First-principles data

Within r2SCAN (VASP, relaxed, cutoff ev: 500, datasets: semicore), sample 4 of silicon contacted by amorphous Ti0.50Si0.50 with the Si atom at site 3 of plane 1 (adjacent to 2 Ti and 3 Si) replaced by C is found to have a segregation energy from the bulk of -0.66 eV, a shift of the electron barrier of -0.028 eV and a volume added by the dopant of -18.7 Å³. Within HSE06 + SOC, B_Si at the a-Ti0.50Si0.50/Si contact (plane 1, site 1, 4 Si neighbours, wide sample 4) is found to have a segregation energy from the bulk of -1.04 eV and a shift of the electron barrier of 0.046 eV. Within HSE06 + SOC, substitutional B on Ge site 5 in plane 1 of the Si0.5Ge0.5/amorphous Ti0.50(Si,Ge)0.50 interface (4 Ti and 2 Ge neighbors, wide sample 9) is found to have a segregation energy from the bulk of 0.23 eV and a shift of the electron barrier of 0.083 eV. Within HSE06 + SOC, P substituting for Ge in an amorphous Ti0.62(Si,Ge)0.38 contact film on Si0.5Ge0.5 (sample 4, site 6, 7 Ti and 2 Si neighbors) is found to have a segregation energy from the bulk of -1.94 eV and a shift of the electron barrier of -0.02 eV. As_Si at the a-Ti0.50Si0.50/Si contact (plane 3, site 4, 4 Si neighbours, sample 26) was studied in HSE06 + SOC, where its segregation energy from the bulk equals -0.41 eV and its shift of the electron barrier equals -0.250 eV. the As_Ge substitutional defect with 5 Ti, 1 Ge and 1 Si neighbours in the a-Ti0.33(Si,Ge)0.67 contact layer on Si0.5Ge0.5 (site 5 of sample 2) was studied in HSE06 (VASP, unrelaxed, k points: 2), where its segregation energy from the bulk equals -1.18 eV and its shift of the electron barrier equals -0.067 eV. Within HSE06 (VASP, unrelaxed, k points: 2), the selenium dopant replacing silicon at film site 13, next to 6 Ti and 1 Si atoms, in sample 8 of an amorphous Ti0.50Si0.50 contact to silicon is found to have a segregation energy from the bulk of -2.56 eV and a shift of the electron barrier of -0.052 eV. Within HSE06 + SOC, Al for Ge in plane 5 (site 3, with 1 Ge and 3 Si as neighbours) at a contact of amorphous Ti0.50(Si,Ge)0.50 on Si0.5Ge0.5, sample 13 is found to have a segregation energy from the bulk of -0.25 eV and a shift of the electron barrier of 0.700 eV. Within r2SCAN (VASP, unrelaxed), Se for Si in plane 1 (site 1, with 4 Si as neighbours) at a contact of amorphous Ni0.50Si0.50 on Si, sample 3 is found to have a segregation energy from the bulk of -1.40 eV and a shift of the electron barrier of -0.789 eV. Within HSE06 + SOC, Sb_Si at the a-Ti0.50Si0.50/Si contact (plane 4, site 1, 4 Si neighbours, sample 17) is found to have a segregation energy from the bulk of -0.39 eV and a shift of the electron barrier of -0.688 eV. Within r2SCAN (VASP, relaxed, force limit: 0.01), the gallium dopant replacing silicon at film site 1, next to 4 Ti and 3 Si atoms, in sample 3 of an amorphous Ti0.50Si0.50 contact to silicon is found to have a segregation energy from the bulk of -0.86 eV, a shift of the electron barrier of 0.025 eV and a volume added by the dopant of 2.24 Å³. P_Si at the a-Ti0.33Si0.67/Si contact (plane 5, site 1, 4 Si neighbours, sample 1) was studied in HSE06 (VASP, unrelaxed, k points: 2), where its segregation energy from the bulk equals -0.47 eV and its shift of the electron barrier equals -1.171 eV. Within r2SCAN (VASP, unrelaxed, k points: 4, spin orbit: False), sample 11 of silicon contacted by amorphous Ti0.50Si0.50 with the Si atom at site 1 of plane 1 (adjacent to 3 Ti and 3 Si) replaced by In is found to have a segregation energy from the bulk of -1.46 eV and a shift of the electron barrier of 0.037 eV. Within HSE06 + SOC, antimony substituted for germanium on the film side of the interface between amorphous Ti0.33(Si,Ge)0.67 and the Si0.5Ge0.5 substrate (sample 2, site 1, surrounded by 1 Ti and 4 Ge) is found to have a segregation energy from the bulk of -1.10 eV and a shift of the electron barrier of -0.193 eV. Ga for Ge in plane 4 (site 3, with 2 Ge and 2 Si as neighbours) at a contact of amorphous Ti0.50(Si,Ge)0.50 on Si0.5Ge0.5, sample 10 was studied in HSE06 + SOC, where its segregation energy from the bulk equals -0.46 eV and its shift of the electron barrier equals 0.575 eV. Within r2SCAN (VASP, relaxed), the aluminum dopant at void site 1, surrounded by 2 Ti and 6 Si atoms, in an amorphous Ti0.50Si0.50 contact layer on silicon (wide sample 3) is found to have a segregation energy from the bulk of -0.59 eV, a shift of the electron barrier of 0.013 eV and a volume added by the dopant of 16.7 Å³. Within HSE06 + SOC, wide sample 3 of the Si0.5Ge0.5/amorphous Ti0.50(Si,Ge)0.50 junction with Ge replaced by S at site 7 of atomic plane 1 (neighbour shell of 3 Ti, 2 Ge and 1 Si) is found to have a segregation energy from the bulk of -2.31 eV and a shift of the electron barrier of -0.047 eV. Within r2SCAN (VASP, relaxed, k points: 4), B for Si in plane 3 (site 1, with 4 Si as neighbours) at a contact of amorphous Co0.50Si0.50 on Si, sample 3 is found to have a segregation energy from the bulk of -0.26 eV, a shift of the electron barrier of 0.490 eV and a volume added by the dopant of -9.42 Å³. In for Ge in plane 1 (site 4, with 3 Ti and 3 Si as neighbours) at a contact of amorphous Ti0.50(Si,Ge)0.50 on Si0.5Ge0.5, wide sample 4 was studied in HSE06 (VASP, unrelaxed, spin orbit: False), where its segregation energy from the bulk equals -0.9 eV and its shift of the electron barrier equals 0.012 eV. B_Si at the a-Hf0.50Si0.50/Si contact (plane 4, site 2, 4 Si neighbours, sample 1) was studied in HSE06 + SOC, where its segregation energy from the bulk equals -0.66 eV and its shift of the electron barrier equals 0.968 eV. Sb_Si at the a-Mo0.33Si0.67/Si contact (plane 3, site 1, 4 Si neighbours, sample 4) was studied in HSE06 + SOC, where its segregation energy from the bulk equals -0.95 eV and its shift of the electron barrier equals -0.778 eV. Within r2SCAN (VASP, relaxed, k points: 4, spin orbit: False), Sn for Si in plane 2 (site 1, with 1 Ge and 3 Si as neighbours) at a contact of amorphous Ti0.50(Si,Ge)0.50 on Si0.5Ge0.5, sample 13 is found to have a segregation energy from the bulk of 0.08 eV, a shift of the electron barrier of 0.000 eV and a volume added by the dopant of 7.63 Å³. Sn_Si at the a-Ti0.50Si0.50/Si contact (plane 4, site 1, 4 Si neighbours, sample 14) was studied in r2SCAN (our DFT code, unrelaxed, k points: 2, spin orbit: False), where its segregation energy from the bulk equals -0.04 eV and its shift of the electron barrier equals -0.009 eV. Within r2SCAN (VASP, relaxed, force limit: 0.045), P in a void of the film (site 2, with 1 Ni and 6 Si as neighbours) at a contact of amorphous Ni0.50Si0.50 on Si, sample 3 is found to have a segregation energy from the bulk of -0.24 eV, a shift of the electron barrier of -0.244 eV and a volume added by the dopant of 11.2 Å³.